compound; case; theory; remark; result
ligand-exchange pathway from Pt(CH2CHCH2)2 + Zn(C2H5)2 to Pt(CH2CHCH2)(C2H5) + Zn(CH2CHCH2)(C2H5) in the gas phase; -; ωB97M-V//ωB97X-D3(BJ); -; "Eckart-barrier tunneling enhancement factor at the highest saddle point at 100 °C 1; Eckart-barrier tunneling enhancement factor at the highest saddle point at 200 °C 1; Eckart-barrier tunneling enhancement factor at the highest saddle point at 300 °C 1; Eckart-barrier tunneling enhancement factor at the highest saddle point at 400 °C 1"
CH3Cl adsorbed on the W (110) facet; -; RPBE//rev-vdW-DF2; the same calculation in rev-vdW-DF2 missed its lab check; "E_ads (negative if bound) -0.07 eV; reaction energy to form it from the gases CH4, HCl and H2 0.87 eV"
an isolated pair of neutral N and Rb atoms; lowest electronic state found; scalar-relativistic r2SCAN; -; "highest occupied molecular orbital (HOMO) energy at r = 1 Å -5.09 eV; highest occupied molecular orbital (HOMO) energy at r = 1.1 Å -5.07 eV; highest occupied molecular orbital (HOMO) energy at r = 1.2 Å -4.96 eV; highest occupied molecular orbital (HOMO) energy at r = 1.3 Å -4.79 eV; highest occupied molecular orbital (HOMO) energy at r = 1.4 Å -4.59 eV; highest occupied molecular orbital (HOMO) energy at r = 1.5 Å -4.39 eV"
gas-phase reaction P(OEt)3 → P(OEt)2 + OEt; -; CCSD(T)//PBE0-D3(BJ); not checked against measurements; bond dissociation enthalpy (BDE) at 298 K 392.9 kJ/mol
zinc-blende SiGe; B-vacancy pair (BSi–VSi), an ordered alloy, charge -1, spin 1, about Cs symmetry, nucleus: Si with 4 Ge at 2.40 to 2.42 Å, 2.42 Å from the atom with the most spin, mean of 2 alike; r2SCAN on HSE06 geometries; the isotropic part lacks core polarization; "²⁹Si isotropic hf coupling (Axx + Ayy + Azz)/3 -15.5 MHz; anisotropic ²⁹Si hyperfine constant b (A∥ = a + 2b) -2.94 MHz"
dissociation of gas-phase WSF⁺ into WF⁺ and S; -; ωB97M-V//ωB97X-D3(BJ); not checked against measurements; reaction energy for dissociation at 0 K 5.08 eV
gas-phase protolysis Ir(acac)(CO)2 + HN(CH3)2 → Ir(N(CH3)2)(CO)2 + Hacac; Hacac: acetylacetone (enol), acac: acetylacetonate; PBE0-D3(BJ)//ωB97X-D3(BJ); the same calculation in ωB97M-V missed its lab check on transition metals' reaction enthalpies; reaction enthalpy ΔHr (298 K) 112.6 kJ/mol
tetragonal (P42/nmc) HfO2 with Y on 6.25% of the cation sites and compensating vacancies on 1.56% of the O sites; clamped to the polar phase's (111) plane at +2% biaxial strain, in its own lowest orientation, one quasi-random Hf30Y2O63 cell; LDA; "the same calculation in r2SCAN+rVV10 missed its lab check; the tetragonal cell is distorted, and is tetragonal only on average"; "mean static relative permittivity at constant strain 26.4; static permittivity normal to the film at fixed strain, with its fourfold axis at about 55° to the film's normal 23.3; lowest principal clamped static permittivity ε^S 20.0; middle eigenvalue of the static dielectric tensor at fixed strain 27.0; maximum principal static dielectric constant, strain-clamped 32.3"